Calculated properties

MgBa$_{2}$ (space group P4/mmm, no. 123) was studied in r2SCAN meta-GGA, where its color coordinate L* equals 76, its CIE a* equals -2, its CIELAB b* equals 1 and its C* (CIELAB color) equals 2. Within r2SCAN+U, LaMn2AmO6 (space group Pmc21) is found to have a magnetic polarization J of 0.19 T. AuRhCa$_{2}$ (space group P4/mmm, no. 123) was studied in r2SCAN meta-GGA, where its plasma frequency equals 4.20 eV, its v$_{F}$,rms equals 7.55 ×10⁵ m/s, its product of electrical resistivity ρ and carrier mean free path λ equals 22.5 ×10⁻¹⁶ Ω m², its lowest plasma frequency ω$_{p}$ equals 3.98 eV, its highest plasma frequency ω$_{p}$ in any direction equals 4.61 eV and its ρλ product along the best axis equals 21.4 ×10⁻¹⁶ Ω m². Within r2SCAN meta-GGA, Y$_{5}$La$_{4}$ (space group I4/mmm, no. 139) is found to have a plasma frequency of 2.60 eV, a v$_{F}$,rms of 3.12 ×10⁵ m/s, a product of electrical resistivity ρ and carrier mean free path λ of 24.0 ×10⁻¹⁶ Ω m², a lowest plasma frequency ω$_{p}$ of 2.40 eV, a highest plasma frequency ω$_{p}$ in any direction of 2.97 eV and a ρλ product along the best axis of 18.4 ×10⁻¹⁶ Ω m². Within r2SCAN meta-GGA, PaUS4 (space group I41/amd) is found to have a magnetic polarization J of 0.25 T and a degree of spin polarisation at the Fermi energy of 100 %. Sn$_{5}$InLa$_{2}$ (space group Pbam, no. 55) was studied in r2SCAN meta-GGA, where its interband imaginary permittivity ε″ at 3 eV equals 11 and its interband imaginary permittivity ε″ at 5 eV equals 6.4. Within r2SCAN meta-GGA, RhPt$_{2}$MgO$_{6}$ (space group Cmmm, no. 65) is found to have an average Bader volume of Mg of 5.1 Å^3, an average Bader volume of Pt of 12.9 Å^3, an average Bader volume of Rh of 15.4 Å^3 and an average Bader volume of O of 10.8 Å^3. Sc3Cu7Zn2 (space group R-3m) was studied in r2SCAN meta-GGA, where its mean Bader charge on scandium atoms equals 1.55 e, its mean Bader charge on copper atoms equals -0.61 e and its mean Bader charge on zinc atoms equals -0.21 e.